Simulation summary

Formula & Space group & Theory & Bulk modulus B$_{0}$ [GPa] \\
\hline
Ba$_{7}$CrO$_{36}$Ti$_{20}$ & P1 & r2SCAN+U & 137 \\
AgAlAu$_{5}$ & P4/mmm & r2SCAN & 129 \\
O$_{3}$PtZn & R$\bar{3}$ & r2SCAN & 182 \\
BaIn$_{2}$Sb$_{4}$ & P2$_{1}$/c & r2SCAN+rVV10 & 25 \\
Al$_{2}$AsCuSe$_{2}$ & I$\bar{4}$m2 & r2SCAN & 73 \\
cadmium metaarsenate (CdAs$_{2}$O$_{6}$) & P$\bar{3}$1m & r2SCAN & 152 \\
Ba$_{2}$Rh$_{5}$Sn$_{4}$ & Fmmm & r2SCAN & 90 \\
Ag$_{2}$HgSe$_{3}$SiTe & Cm & r2SCAN+rVV10 & 39 \\